A Zn atom (bonded to 4 O; 3.34 Å from the defect) at an O vacancy (charge 0; the missing O was bonded to 2 In and 2 Zn; nearest metals Zn at 1.5 Å, In at 1.9 Å, In at 2.4 Å, Zn at 2.6 Å and Zn at 3.0 Å) in In-Zn-O in the amorphous phase (In:Zn at. ratio 1:3) was studied in r2SCAN meta-GGA (remark: not checked against measurements; a learned potential made the glass; it may ionize in a larger cell; includes a lasting rearrangement of the glass; with the core hole its sign may differ), where its initial-state Zn 1s binding-energy shift (relative to its element's mean in the defect-free film) equals 0.22 eV and its initial-state Zn 1s binding-energy shift (relative to the same atom without the defect) equals -0.03 eV.